{"compound": "hydroxylated wurtzite ZnO(0001), with 5.6 bridging OH per nm²", "system": "O atom (in C10H14InO4; bonded to C and In; one of 4 alike) of the adsorbed product of the step O-H* + In(acac)3 → O-In(acac)2* + Hacac, coverage 0.92 per nm²", "method": "r²SCAN+rVV10", "remark": "the slab has an unscreened polarization field; the product may have lower forms", "bond length O-C [Å]": 1.27, "bond length O-In [Å]": 2.16, "height above the adsorbate-free surface's top heavy atom [Å]": 3.4}